First-principles data

We ran LDA on Ag4CoCu8Ni3 (#156) (remark: doubtful: it includes the strain energy of another functional's geometry) and found that its energy of mixing ΔE_mix (reference states: CoAgCu2 and NiAgCu2, both in space group P3m1) is 9.100 meV atom⁻¹.